DFT results

1. α-GaN, Sn-B pair (Sn_Ga–B_Ga), charge +1, C1 symmetry, local vibrational mode: the 7th highest of 7, in a phonon gap: DFT-r2SCAN (remark: its lab check passed, but had no case like this) Δω_harm (¹¹B→¹⁰B at defect B) 4.1 cm^-1